1. Ge(100)-(2×1), with one OH and one H on each dimer, and every OH on the same side of the row, band of the torsion of OH bonded to Ge (one mode per cell) at the reacting site after the step O-H* + Hf(NMe2)4 → O-Hf(NMe2)3* + HNMe2, 1.3 nm² cell: r2SCAN+rVV10 (remark: not checked against measurements; the product may have lower forms) out-of-plane IR intensity per cell 0.1 km/mol
2. loss of one O atom from adsorbed N₂O to the Ir(111) surface, leaving N₂* and O*, at an oxygen precoverage of 9.7 atoms per nm², surface cell area 1.03 nm²: rev-vdW-DF2 (remark: this method missed its lab check on clean surfaces' barriers; the layer rearranges into a higher form than its reference, and a lower one may exist; the search may have missed a lower arrangement of the layer; it binds differently on the clean surface) ΔE_a,app (covered − clean), with gas-phase reference states 1.05 eV
3. wurtzite AlN (P6₃mc, No. 186), silicon-for-aluminum substitution next to a calcium-for-aluminum substitution (Si_Al–Ca_Al), charge +1, spin 1/2, about C1 symmetry, nucleus: Ca with 5 N at 2.17 to 2.88 Å, part of the defect, 2.22 Å from the atom with the most spin: PBEsol on HSE06 geometries (remark: the isotropic part lacks core polarization) isotropic ⁴³Ca hyperfine coupling a 4.26 MHz, anisotropic ⁴³Ca hyperfine constant b (A∥ = a + 2b) -8.26 MHz
4. W(110) surface under thermal ALD of W with W(CH₃)₆, O₂ and H₂ supplied in turn, doses: 10 Pa for 2 s then 100 Pa for 10 s then 100 Pa for 10 s, with 5 s purges: a mean-field microkinetic model on r2SCAN+rVV10//rev-vdW-DF2 (worse than guessing on published processes) (remark: this model missed its lab check; the model has no sink for the precursor's carbon, so any that stays limits growth; saturation is unsure, as dense layers rebuild the surface; self-limited growth, with solid W17O47 favoured) net W deposition per ALD cycle at 100 °C 2.2 atoms/nm², net W deposition per ALD cycle at 200 °C 2.2 atoms/nm²
5. SiHCl₃ adsorbed on a silicon-terminated Mo₃Si(110) slab precovered with 11.8 nitrogen atoms per nm², surface cell area 1.35 nm²: r2SCAN+rVV10//rev-vdW-DF2 (remark: the same calculation in rev-vdW-DF2 missed its lab check on clean surfaces; the surface itself rearranges; the layer rearranges into a lower form than its reference; may include a further rebuilding of the surface; it binds differently on the clean surface) adsorption energy penalty vs. the clean surface (positive = weaker binding) -0.02 eV
6. bare Al(111), C atom (in C11H10Co2O5; bonded to 3 H and C; one of 3 alike) of the adsorbed product of the step CCTBA → CO* + C11H10Co2O5* (CCTBA dissociates at its Co-C bond), coverage 0.91 per nm²: r2SCAN on r2SCAN+rVV10 geometries (remark: the product may have lower forms) ground-state Bader charge of C -0.05 e, Bader charge on C in the core-hole state, including the charge of the hole -1.12 e, adsorbate's uptake of Bader electrons in response to core ionisation (overstates the charge transfer) 0.61, highest minus lowest initial-state C 1s core-level shift (CLS) among like atoms 0.12 eV
7. near-interface C vacancy at nitrided SiO₂ on the polar faces of 4H-SiC, interface 1 of nitrided SiO₂ on Si-face 4H-SiC (0001), 3.8 Å into the 4H-SiC: HISS (remark: one site in one model; shallow levels aren't counted) favored charge state with the Fermi energy at the 4H-SiC VBM 2 e, equilibrium defect charge with E_F aligned to the bottom of the conduction band of 4H-SiC -2 e
8. six-coordinate site of α-AlF₃(011̄2), reaction Al* + DME(g) → Al(DME)* (DME = 1,2-dimethoxyethane) at a top Al atom (originally bonded to 6 F), 1.92 nm² surface cell: rev-vdW-DF2//r2SCAN+rVV10 (remark: not checked against measurements) ΔE_uptake of the ligand -2.28 eV
9. a parallel bilayer of GaSe-type AlS on PtS2 in AbC AbbA stacking, sites lettered from the bottom, anions in capitals, strained to a common lattice: LDA (remark: not checked against measurements) E_v vs. top-surface vacuum level -5.853 eV, vacuum-aligned CBM (top-side vacuum reference) -4.405 eV
10. a-InGaZnO (In:Ga:Zn = 5:1:6), O atom (bonded to 2 In and 2 Zn; 3.72 Å from the defect) at an O vacancy (charge +2; the missing O was bonded to 2 In and 1 Ga; nearest metals Ga at 1.8 Å, In at 2.4 Å, In at 2.6 Å, Zn at 3.2 Å and In at 3.5 Å): HSE06 on r2SCAN geometries (remark: such values missed their lab check; a learned potential made the glass) electric quadrupole coupling constant C_Q of the O-17 nucleus 4.65 MHz
11. cubic Y₂O₃ (Ia3̄, No. 206), hafnium-for-yttrium substitution (Hf_Y), q = 0, S = 1/2, 6-fold coordinated Y site with a mean O–Y distance of 2.28 Å, approximate C1 symmetry: DD-PBE0 on HSE06 geometries sum of Hf atomic spin populations 0.00 electrons, sum of O atomic spin populations 0.39 electrons, sum of Y atomic spin populations 0.60 electrons
12. a free-standing (001) film of 6 cation layers cut from polar orthorhombic (Pca21) Hf0.5Zr0.5O2, polar axis c, Hf and Zr in alternate planes, with 2 H2O taken up on each face per 26 Å² cell, faces named by its polarization as cut: r2SCAN+rVV10 (remark: not checked against measurements; the film left that phase as it relaxed, and what it became depends on the search) separation of cation layers 1 and 2 (layer 1 at the face with positive polarization charge) 2.769 Å, separation of cation layers 2 and 3 (layer 1 at the face with positive polarization charge) 2.348 Å, separation of cation layers 3 and 4 (layer 1 at the face with positive polarization charge) 2.811 Å, separation of cation layers 4 and 5 (layer 1 at the face with positive polarization charge) 2.342 Å, separation of cation layers 5 and 6 (layer 1 at the face with positive polarization charge) 2.781 Å
13. a-InZnO (In:Zn = 1:3), O atom (neighbours Zn at 1.95 Å (which has 4 O), Zn at 1.97 Å (4 O), Zn at 2.08 Å (5 O), Zn at 2.12 Å (5 O)), 1 eV broadening applied, energies calibrated with the experimental ZnO peak, for defect-free quenched realization 7 after reorganising to a lower-energy structure: r2SCAN with half a core hole (remark: such values missed their lab check; a learned potential made the glass) oxygen K-edge XAS onset (0.25 Mb cross-section threshold) 531.30 eV, O K-edge XAS centroid (528–548 eV) 538.73 eV, energy position of peak 1 of 2 in the O K-edge X-ray absorption near-edge structure 534.6 eV, O K-edge absorption peak energy (2nd of 2 peaks) 540.2 eV
14. ZB InP, phosphorus on the indium site next to a magnesium-for-indium substitution (P_In–Mg_In), charge -1, C1 symmetry, local vibrational mode: the 10th highest of 14 found about its light atoms, mostly of atoms other than the defect's P and Mg, in a phonon gap: r²SCAN (remark: its lab check passed, but had no case like this; further local modes may be missing) harmonic frequency 264 1/cm
15. the aqueous cleavage of the Si-H bond of SiH(SiH3)2-H (a cluster model of silicon) by water, 6 further explicit waters, in pure water, associative path: ωB97M-V/SMD//B3LYP-D4 (remark: this method missed its lab check; in ωB97M-V/SMD it lies below a neighboring minimum, so is no barrier from that side) Gibbs energy change at 25 °C on going from the separated reactants to transition state 1 (Si-O formation accompanied by 2 H transfers) 106.2 kJ/mol
16. second transition state for Si-N bond cleavage in the silicon nitride cluster model Si(NH₂)₃-NH₂ by HF in water, 4 further explicit waters, etchant at 1 mol/L, associative path; at this point: Si-N breaks: B3LYP-D4/C-PCM Si(central)–N(leaving) bond length 2.707 Å, imaginary-mode frequency ν_i (magnitude) 69 1/cm
17. HCO* → CH* + O* on the Al-terminated D0₂₃ ZrAl₃(110) surface: harmonic transition-state theory on rev-vdW-DF2 (remark: this method missed its lab check on barriers) log10(k_f/s⁻¹) at 200 °C 10.7, log10(k_f/s⁻¹) at 300 °C 11.2, log10(k_f/s⁻¹) at 400 °C 11.5, log₁₀(k_−1/s⁻¹), reverse step, per site with θ = 1 for each reacting adsorbate, T = 300 °C -6.7
18. uncovered (0001) face of cobalt, surface Co atom (bonded to 9 Co, and to S of the adsorbate; 0.1 Å above the adsorbate-free surface's top heavy atom) beside intact adsorbed thiophene, at a coverage of 1.19/nm²: RPBE ΔSCF on r2SCAN+rVV10 geometries (remark: its lab check passed, but had no case like this; at best metastable, as a reacted form is lower; about the mean of a spin-split line) Co 2p3/2 chemical shift referenced to the substrate's own Co 2p3/2 line -0.10 eV
19. second transition state in the aqueous cleavage of the Si-O bond of Si(OH)3-OSO2OH (a cluster model of SiO2 in sulfuric acid) by H3PO4 with H3O⁺, 3 further explicit waters, etchant at 1 mol/L, its parts already together, associative path; at this point: H transfer: ωB97M-V/SMD//B3LYP-D4 Wiberg bond index of the Si–O bond to the leaving group 0.60, charge of the central Si in Knizia's intrinsic atomic orbital scheme 1.89 e, IAO charge on the leaving O -0.96 e
20. OH-terminated α-cristobalite SiO₂(101) with 4.9 single Si-OH groups per nm², band of the rock of CH3 bonded to N (the 2nd highest in wavenumber of 3 such; 3 modes per cell) at the reacting site after the step La-O-H* + Hf(NMe2)4 → La-O-Hf(NMe2)3* + HNMe2 (earlier: LaCp3 binds at O-H and loses Cp as CpH, then H2O replaces the grafted group's Cp with OH, releasing CpH (twice)), cell area 1.6 nm²: rev-vdW-DF2 (remark: such values missed their lab check in r2SCAN+rVV10; other bonds also changed, which the equation doesn't show; the product may have lower forms) harmonic vibrational frequency (intensity-weighted average) 1117 1/cm
21. hexagonal La₂O₃, oxygen monovacancy next to a zirconium-for-lanthanum substitution (V_O–Zr_La), charge 0, spin 1/2, on the O site with 4 La at a mean 2.39 Å, about Cs symmetry, nucleus: La with 6 O at 2.37 to 2.78 Å, 3.51 Å from the atom with the most spin, mean of 2 alike: DD-PBE0 on HSE06 geometries (remark: this charge is never the stable one) integrated spin magnetization in the atom's Voronoi volume 0.118 electrons
22. amorphous InGaZnO4 with 6.9 OH per nm², band of the O-H stretch of OH bonded to Ga (one mode per cell) at the reacting site after the step O-Si(SiCl3)Cl2* + H2O → O-Si(SiCl3)Cl(OH)* + HCl (earlier: Si2Cl6 binds at O-H and loses Cl as HCl; SiCl3 = trichlorosilyl), 1.2 nm² cell: PBEsol (remark: not checked against measurements; one small patch, and a learned potential made the glass; another conformer than in r2SCAN+rVV10; the product may have lower forms; rough, from few k-points) total in-plane IR intensity per cell (both components added) 87 km/mol
23. monoclinic Ga₂O₃, zinc-for-gallium substitution next to a tin-for-gallium substitution (Zn_Ga–Sn_Ga), lowest formation energy configuration for each q: HSE06 (remark: its two charges lie on unlike sites or axes; not checked against measurements) (+/0) charge transition level above the VBM 0.56 eV, pressure dependence of the (+1/0) level above E_V, d(E_T − E_V)/dP 0 meV/GPa, pressure dependence of the (+1/0) level depth below E_C, d(E_C − E_T)/dP 46 meV/GPa
24. polar orthorhombic (space group No. 29) Hf₀.₅Zr₀.₅O₂ co-substituted with La (6.25% of cation sites) and Gd (6.25% of cation sites) plus compensating O-site vacancies (3.12% of O sites), zero pressure, one Hf₁₄Zr₁₄La₂Gd₂O₆₂ SQS: r2SCAN+rVV10 ECN of Gd 6.7, mean bond length at Gd sites 2.318 Å, ECN of O 3.3, mean bond length at O sites 2.148 Å